Simulation summary

Al3Ga2InN6 (#156), neutral vacancy on the Ga sublattice (site 1 of 2), 36-atom cell by hybrid DFT (HSE06) → calculated widest gap in the density of states around E_F 0.450 eV, calculated energy gap between occupied and unoccupied states 0.000 eV, net μ_spin per cell 3 Bohr magnetons, largest local spin magnetic moment μ_spin 0.597 Bohr magnetons
Heusler SnMnNi2, (110) surface plane, 4.2 Å film by CHGNet 0.3.0 (machine-learned potential) → surface energy σ 0.7 J/m²
ordered AlTe0.5Se0.5 (#160), sheet, 1 layer by DFT (LDA) (remark: doubtful) → ionization energy 5.4 eV
In6AlP7 (I-4m2), neutral In vacancy (site 2 of 3), 28-atom cell by DFT (LDA) → mean outward relaxation of the nearest neighbours around the defect -0.296 Å, greatest distance moved by any host atom 0.320 Å
Ga3InCu4O8 (#10), Si-on-Ga substitution (site 1 of 3), 1 in 6 by DFT (r2SCAN) → cell parameter a 5.291 Å, b lattice parameter 3.027 Å, c-axis length 11.52 Å, average distance from the dopant site to its 6 nearest neighbors 1.847 Å, ΔV/V (per-atom volumes) -0.339 %
CrNaSe2 (#166), Sb-on-Se substitution, 1 in 14 by DFT (PBEsol) → calculated widest gap in the density of states around E_F 0.465 eV, calculated energy gap between occupied and unoccupied states 0.000 eV
Al3InGaAs5 (Pm) by DFT (r2SCAN) → ΔH_f -0.5 eV atom⁻¹
CdCaBr4 (#10), sheet, 2 layers by r2SCAN+D3(BJ)-ATM → electron affinity 3.9 eV
Al3As2Sb (#44), (100) surface plane, 10.3 Å film by DFT (PBE) → electron affinity 4.5 eV
Al2PAs (R3m), (11-20) surface, 4.0 Å film by PBE+D3(BJ) → ionization energy 5.8 eV
Pt3Ni3Zr2Hf4Ge6 (#25) by PET-OMat-S (machine-learned potential) → volume 18 Å³ per atom
BaSr3Sn4O12 (Pmm2) by AM05 → m_e* 0.33 m₀
Al4TaTi (#38), (010) surface plane, 7.9 Å film by DFT (PBE) → surface energy σ 2.0 J/m²
GaScO3 (P3m1), sheet, 1 layer by DFT (PBEsol) (remark: doubtful) → electron affinity 4.9 eV
Li3N-type Na3N, C-on-N substitution, 1 in 8 by DFT (PBEsol) → cell parameter a 4.459 Å, c-axis length 4.750 Å, average distance from the dopant site to its 8 nearest neighbors 2.579 Å, ΔV/V (per-atom volumes) 2.003 %
CdPbTe2 (#166), neutral vacancy on the Pb sublattice, 28-atom cell by DFT (PBEsol) → calculated widest gap in the density of states around E_F 0.226 eV, calculated energy gap between occupied and unoccupied states 0.000 eV